Q: What does r2SCAN give for a Zn atom (bonded to 4 O; 3.19 Å from the defect) at an O vacancy (charge +2; the missing O was bonded to 1 Ga and 3 Zn; nearest metals Zn at 1.8 Å, Zn at 2.1 Å, Zn at 2.3 Å, Ga at 2.5 Å and Zn at 3.2 Å) in amorphous Ga-Zn oxide (Ga:Zn = 1:5) (remark: not checked against measurements; a learned potential made the glass; without the cell's charged background, about 0.2 eV higher per unit of positive charge; with the core hole its sign may differ)?
A: The initial-state Zn 1s binding-energy shift (relative to its element's mean in the defect-free film) is 0.55 eV and the initial-state Zn 1s binding-energy shift (relative to the same atom without the defect) is 0.13 eV.